DFT results

Formula	Space group	Theory	Theoretical band gap [eV]
Au₂SnSb₂	R3̄m, No. 166	rSCAN	0.00